We ran r²SCAN+U, scaled to measurement on Li3Zn2SbO6 (C2/m) and found that its r2SCAN+U-derived photon energy of Mn(II) emission is 1.52 eV.
When ZrIn4S8 (No. 160) is calculated with r²SCAN+rVV10, the shear modulus of elasticity is 24 GPa and the modulus of elasticity is 63 GPa.